Relaxed structures from a DFT study of the aqueous cleavage of the Si-C bond of Si(OH)2F-CH3 (a cluster model of a low-k organosilicate) by H3PO4; 3 further explicit waters

They can include metastable forms and fragments. Learned potentials proposed many of the starting structures.

The reactants' complex (1 C, 1 F, 14 H, 9 O, 1 P and 1 Si atoms, singlet), relaxed in B3LYP-D4 in a continuum of water:
27
pbc="F F F"
O 0.816 0.742 -1.525
Si 1.985 -0.145 -0.793
O 2.012 0.134 0.818
F 3.374 0.408 -1.428
C 1.869 -1.941 -1.143
O -1.821 0.181 2.089
P -2.079 0.629 0.62
O -2.139 -0.691 -0.214
O -3.518 1.288 0.654
O -1.129 1.642 0.074
O 0.276 -1.219 2.477
O 0.996 2.425 1.657
O -1.308 -0.659 -2.636
H 0.11 1.146 -0.95
H 1.741 1.039 1.157
H 0.925 -2.342 -0.741
H 2.706 -2.488 -0.68
H 1.889 -2.125 -2.229
H -0.983 -0.403 2.246
H -1.866 -0.649 -1.204
H -4.234 0.719 0.988
H 0.157 -2.131 2.167
H 0.963 -0.828 1.885
H 1.407 3.232 1.311
H 0.167 2.309 1.137
H -1.838 -0.119 -3.243
H -0.476 -0.155 -2.492

The products' complex (1 C, 1 F, 14 H, 9 O, 1 P and 1 Si atoms, singlet), relaxed in B3LYP-D4 in a continuum of water:
27
pbc="F F F"
O -2.122 0.209 1.825
Si -1.075 -0.817 1.174
O -0.135 -1.533 2.272
F -1.894 -1.954 0.395
C -2.735 0.631 -2.084
O 1.885 1.028 0.929
P 0.907 1.018 -0.299
O 1.664 0.491 -1.563
O -0.16 -0.106 0.005
O 0.314 2.351 -0.524
O -2.014 2.692 0.952
O 2.477 -1.468 1.517
O 2.589 -1.952 -1.198
H -2.122 1.172 1.529
H 0.831 -1.637 2.078
H -1.89 1.328 -2.154
H -3.503 0.903 -2.823
H -3.164 0.682 -1.073
H 2.236 0.126 1.213
H 2.037 -0.443 -1.484
H -1.843 3.325 1.666
H -2.382 -0.392 -2.28
H -1.191 2.689 0.407
H 3.23 -1.752 2.057
H 2.624 -1.816 0.606
H 1.988 -2.639 -1.532
H 3.447 -2.139 -1.612

An intermediate (1 C, 1 F, 14 H, 9 O, 1 P and 1 Si atoms, singlet), relaxed in B3LYP-D4 in a continuum of water:
27
pbc="F F F"
O 0.251 2.575 -0.243
Si 0.127 1.158 -1.141
O -1.338 0.287 -1.08
F -0.426 2.025 -2.518
C 1.613 0.393 -1.956
O 0.114 0.563 2.949
P -0.107 -0.317 1.695
O -1.65 -0.428 1.401
O 0.42 -1.704 2.123
O 0.579 0.234 0.462
O -0.112 -3.632 0.612
O -1.054 -2.467 -1.611
O 0.39 3.005 2.396
H 0.034 3.371 -0.752
H -2.004 0.586 -1.718
H 1.785 0.786 -2.968
H 1.473 -0.698 -2.024
H 2.515 0.563 -1.348
H 0.228 1.587 2.77
H -1.82 -0.185 0.441
H 0.388 2.93 1.403
H -0.474 -3.233 -0.229
H 0.187 -2.519 1.5
H -1.155 -1.504 -1.44
H -0.411 -2.525 -2.335
H 1.276 3.323 2.634
H -0.829 -4.175 0.976
